compound	symmetry	system	theory	remark	EFS(H2S dissociation, adjacent fragments, r²SCAN) [eV]
Ta2Ni3Ru3	Pmmm	(112) slab	r2SCAN	on (112), S next to Ru and Ta, H to Ni, Ru and Ta	-4.11
orthorhombic palladium monogermanide	-	(011) slab	r2SCAN	on (011), next to Ge	-0.92
CoPt3	Pm-3m	(111) surface	r2SCAN	on (111), S next to Co and Pt, H to Pt	-1.24
Pd3Pt4	Immm	(017) slab	r2SCAN	on (017), S next to Pt, H to Pd and Pt	-1.81
La3Pd2Cu9	Immm	(123) surface	r2SCAN	on (123), S next to Cu and La, H to Cu, La and Pd	-1.80
Pd2TlIn2	P-3m1	(0001) slab	r2SCAN	on (0001), next to In and Pd	-0.80
HoNiAl4	Cmcm	(010) slab	r2SCAN	on (010), S next to Ho, H to Al and Ho	-1.79
TmNi3Ga2	P6/mmm	(30-31) slab	r2SCAN	on (30−31), next to Ni and Tm	-2.44